r²SCAN gives hafnium tantalum germanide (Hf3Ta2Ge3) (P6_3/mcm) an E_f of -0.66 eV/atom.
r²SCAN predicts that La2ScMg (Imm2) has an average volume per atom of 30.8 Å³/atom.
r²SCAN+rVV10 predicts that aluminum telluride (Al2Te3) (Cc) has a bulk modulus B of 30 GPa.
r²SCAN predicts that the Ca-Ni-In compound Ca3Ni8In (R3m) has a magnetization of 0.082 T and an electron spin polarisation at ε_F of -22 %.
r²SCAN+rVV10 predicts that Rb3Cd2Cl7 (I4/mmm) has a bulk modulus B of 29 GPa.
r²SCAN gives the Cu-Au-Al compound Cu3Au4Al2 (C2/m) an Im ε_inter at ħω = 3 eV of 9.3 and an Im ε_inter at ħω = 5 eV of 5.0.
r²SCAN+rVV10 predicts that thallium strontium iodide (Tl2SrI8) (C2/m) has a Tl–I nearest-neighbor distance of 2.75 Å and a Sr–I nearest-neighbor distance of 3.28 Å.
r²SCAN gives the Sr-Rh-Ag compound Sr2RhAg2 (C2/m) an Im ε_inter at ħω = 0.5 eV of 41, an Im ε_inter at ħω = 0.75 eV of 31, an Im ε_inter at ħω = 1 eV of 24, an Im ε_inter at ħω = 1.25 eV of 17, an Im ε_inter at ħω = 1.5 eV of 16 and an Im ε_inter at ħω = 2 eV of 13.
r²SCAN+rVV10 predicts that K7O2Br3 (I4/mmm) has a ⟨V_Bader⟩(K) of 22.1 Å³, a ⟨V_Bader⟩(O) of 20.1 Å³ and a ⟨V_Bader⟩(Br) of 49.1 Å³.
r²SCAN predicts that the Ca-Sn compound Ca3Sn2 (P4_32_12) has a n(Sn 5s) per atom summed over filled states of 1.7, a mean energy of the filled tin 5s states measured from the valence band edge of -7.03 eV, a n(Sn 5p) per atom summed over filled states of 4.0 and a mean energy of the filled tin 5p states measured from the valence band edge of -1.68 eV.
r²SCAN gives the Sr-Ca-Pt-Sn compound Sr2CaPt4Sn3 (P-4m2) a reflectance at 450 nm of 36 %, a reflectance at 550 nm of 55 %, a reflectance at 633 nm of 52 % and a reflectance at 650 nm of 50 %.
r²SCAN predicts that the Ba-Pd-Pt-Cu compound Ba2PdPtCu6 (R-3m) has a calculated band gap of 0.00 eV.
r²SCAN predicts that BaVO2(SeO3)F (Pbca) has a conduction-band density-of-states effective mass of 29 m0, an effective conduction band density of states (300 K) of 4e+21 cm⁻³, an energy separation to the next conduction band of 0.00 eV, a hole effective mass of 5.8 m0, a hole density-of-states effective mass of 5.8 m0 and a hole effective density of states (Nv) at 300 K of 3.5e+20 cm⁻³.
r²SCAN gives LaIr2Al2 (I4/mmm) an elastic stiffness constant C11 of 214 GPa, an elastic stiffness constant C12 of 99.2 GPa, an elastic stiffness constant C13 of 73.4 GPa, an elastic stiffness constant C33 of 172 GPa, an elastic stiffness constant C44 of 52.5 GPa and an elastic stiffness constant C66 of 82.9 GPa.
HSE06 gives rubidium cerium zinc bromide (RbCeZn2Br8) (R-3) a calculated smallest direct band-gap energy E_g,dir of 4.18 eV.
r²SCAN gives Ag2CuBrCl2 (Cmc2_1) a r2SCAN gap without SOC of 1.28 eV.
r²SCAN gives strontium copper plutonium sulfide (SrCuPuS3) (Cmcm) an energy above the convex hull of 0.0 meV atom⁻¹, an E_coh per atom of 4.79 eV/atom, a ρ of 6.01 g/cm³ and a formation energy E_f calculated with spin–orbit coupling (SOC) of -1.810 eV/atom.
r²SCAN gives the Cu-Ag-In compound Cu3AgIn (C2/m) a n(Cu 3d) per atom summed over filled states of 9.8, an E_F-referenced center of mass of the occupied Cu 3d partial DOS of -2.99 eV, a n(Ag 4d) per atom summed over filled states of 9.8, an E_F-referenced center of mass of the occupied Ag 4d partial DOS of -4.99 eV, a n(In 5s) per atom summed over filled states of 1.3 and an E_F-referenced center of mass of the occupied In 5s partial DOS of -6.28 eV.
r²SCAN+rVV10 predicts that cesium zinc gallium arsenide (CsZnGaAs2) (C2/m) has an average Bader charge of Cs of 0.75 e, an average Bader charge of Zn of 0.55 e, an average Bader charge of Ga of 0.68 e and an average Bader charge of As of -0.99 e.
r²SCAN shifted to the HSE06 gap predicts that strontium gallium protactinium oxide (Sr2GaPaO6) (P2_1/c) has a refractive index extrapolated to infinite wavelength of 1.93, a high-frequency relative permittivity of 3.73, a n(589 nm) of 1.96, a birefringence Δn at long wavelengths of 0.011, a birefringence at 589 nm of 0.012 and a constringence of 47.
r²SCAN predicts that Sc6P3TeS2 (C2/m) has a n(Te 5p) per atom summed over filled states of 4.6, an E_F-referenced center of mass of the occupied Te 5p partial DOS of -4.21 eV, a n(S 3p) per atom summed over filled states of 4.9 and an E_F-referenced center of mass of the occupied S 3p partial DOS of -4.94 eV.
r²SCAN gives the Y-Pt-Zn compound Y2PtZn16 (R3m) a width of the photon-energy range with hyperbolic dispersion of 0.00 eV and a mean ε2 over 800–2500 nm (interband only, no Drude term) of 54.
HSE06 predicts that rubidium thallium aluminum oxide (Rb2TlAlO4) (I-4) has a calculated smallest direct band-gap energy E_g,dir of 3.54 eV, a calculated SOC-corrected band gap of 3.31 eV and a calculated direct gap E_g,dir with spin-orbit coupling included of 3.53 eV.
r²SCAN gives Ca3Pd2Au9 (Immm) a V_zz at the Pd nucleus of -3.26 ×10²¹ V/m², an asymmetry parameter of the electric field gradient at Pd of 0.77, an unsigned quadrupole coupling constant (QCC) of Pd of 52.0 MHz and a highest NQR transition frequency for Pd of 14.3 MHz.